{"compound": "wurtzite AlN", "space_group": "P63mc", "system": "Hf on Al's site next to a vacancy of Al, charge -1, spin 1/2, about C1 symmetry, nucleus: Al with 4 N at 1.87 to 1.89 Å, 1.89 Å from the atom with the most spin", "method": "r²SCAN on HSE06 geometries", "remark": "the sign means little, as η is near 1", "²⁷Al quadrupolar coupling constant [MHz]": -4.14}
{"compound": "corundum (aluminum(III) oxide)", "system": "complex formed by a gallium dopant on an aluminum site and a vacancy on the aluminum sublattice, charge -1, spin 1, about C1 symmetry, nucleus: Al with 6 O at 1.83 to 1.96 Å, 8.25 Å from the atom with the most spin", "method": "HSE06 hybrid DFT", "²⁷Al quadrupolar coupling constant [MHz]": -1.90, "electric field gradient asymmetry parameter": 0.32, "Voronoi atomic spin population ρ [electrons]": -0.007, "s-orbital spin population in the atom's PAW sphere [electrons]": -0.003, "p-orbital spin population in the atom's PAW sphere [electrons]": -0.005, "integrated d spin density inside the atomic PAW sphere [electrons]": -0.001}